Simulation summary

r²SCAN gives As migration by the interstitial mechanism in 4H-SiC (P63mc) (path: the lowest for long-range travel within one plane, charge +1) (remark: a change of spin could lower the barrier; a rival form or path lies close; the supercell may bias an open shell's anisotropy; not checked against measurements) a migration barrier at a hydrostatic volume change of -1.5% of 3.033 eV, a migration barrier at a hydrostatic volume change of +1.5% of 3.291 eV, a migration barrier at -2% biaxial strain in the (001) plane of 3.108 eV, a migration barrier at +2% biaxial strain in the (001) plane of 3.229 eV, a migration barrier at -1% strain under uniaxial stress along [100] in the most favourable orientation of 3.228 eV and a migration barrier at +1% strain under uniaxial stress along [100] in the most favourable orientation of 3.230 eV.
r²SCAN predicts that Ru migration by the interstitial mechanism in HfO2 (Pca21) (path: the lowest for long-range travel along one line, charge +1) (remark: a rival form or path lies close; the supercell may bias an open shell's anisotropy; a loosely converged saddle; a doubtful electronic state; not checked against measurements) has a migration barrier at a hydrostatic volume change of -1.5% of 2.512 eV, a migration barrier at a hydrostatic volume change of +1.5% of 2.424 eV, a migration barrier at +2% biaxial strain in the (001) plane of 2.427 eV, a migration barrier at -1% strain under uniaxial stress along [100] of 2.532 eV and a migration barrier at +1% strain under uniaxial stress along [100] of 2.477 eV.